Within GGA-PBEsol, K3RbBeSb2 (R3m) is found to have a formation energy of -0.33 eV/atom.
Ba4Tl3InSb4 (Cm) was studied in r²SCAN, where its formation energy equals -0.84 eV/atom.
CaMgO2 (P4/nmm) was studied in r²SCAN, where its formation energy equals -2.85 eV/atom.
SrYAgSe3 (Cmcm) was studied in r²SCAN, where its formation energy equals -1.75 eV/atom.
Within LDA, ZrMoC2 (P6_3/mmc) (remark: doubtful: it includes the strain energy of another functional's geometry) is found to have a formation energy of -0.61 eV/atom.
Sr3SbBr3 (Pm-3m) was studied in r²SCAN, where its formation energy equals -2.11 eV/atom.
Within TM, Ta3VW2C3 (P3m1) is found to have a formation energy of -0.44 eV/atom.
Within PET-OMat-S (machine-learned potential), As2Te2Se (P2_1/m) is found to have a formation energy of 0.00 eV/atom.
Within PET-OMat-S+D3(BJ) (machine-learned potential), SrMgAsI (R-3m) is found to have a formation energy of -1.35 eV/atom.
Within HSE06, Cu4TiTe2S2 (Fmm2) is found to have a formation energy of -0.57 eV/atom.
Ba2SiS4 (P2_1/m) was studied in AM05 (remark: doubtful: it includes the strain energy of another functional's geometry), where its formation energy equals -1.61 eV/atom.
Li2Ba2PAs (P-6m2) was studied in HSE06 (remark: doubtful: it includes the strain energy of another functional's geometry), where its formation energy equals -1.09 eV/atom.
Ag2CuSn (Pmmm) was studied in HSE06 (remark: doubtful: it relaxed to a cell whose proportions differ from the given one's by over 8%), where its formation energy equals 0.04 eV/atom.
Within r2SCAN+D4, CsKH2 (R3m) is found to have a formation energy of -0.29 eV/atom.
Within r2SCAN+D3(BJ), CH2As4 (Pm) is found to have a formation energy of 0.31 eV/atom.
IrRh4Al5 (P4/m) was studied in mBEEF (remark: doubtful: it includes the strain energy of another functional's geometry), where its formation energy equals -1.26 eV/atom.
Ac2Lu2Te3S3 (Cm) was studied in r2SCAN+D3(BJ)-ATM, where its formation energy equals -2.12 eV/atom.
Sc3N (R-3c) was studied in GGA-PBEsol, where its formation energy equals -0.94 eV/atom.
Within SevenNet-0 (machine-learned potential), Ta2SbAsO10 (P-4) is found to have a formation energy of -2.02 eV/atom.
Within GGA-PBEsol, LuIn2GaN4 (P3m1) is found to have a formation energy of -0.48 eV/atom.
Within optB88-vdW, Hg3Zn5S5Se3 (P3m1) (remark: doubtful: it includes the strain energy of another functional's geometry) is found to have a formation energy of -0.57 eV/atom.
Within PBEsol+D3(BJ), Hg4S3Te (Pmn2_1) is found to have a formation energy of -0.22 eV/atom.
ScNiCu (Imma) was studied in LDA (remark: doubtful: it includes the strain energy of another functional's geometry), where its formation energy equals -0.39 eV/atom.
Sr2AgO2I (R-3m) was studied in WC (remark: doubtful: it includes the strain energy of another functional's geometry), where its formation energy equals -2.06 eV/atom.